Simulation summary

crystal & space group & case & theory & result \\
\hline
orthorhombic BaCaTi$_{2}$O$_{6}$ & Pmm2, No. 25 & lattice parameters set to BaSrTi$_{2}$O$_{6}$ values & GW (G0W0 from PBE) & calculated band gap E$_{g}$ 4.01 eV \\
NaTlGeF6 & F-43m & - & DFT-PBEsol & calculated E$_{g}$ (direct) 5.181 eV \\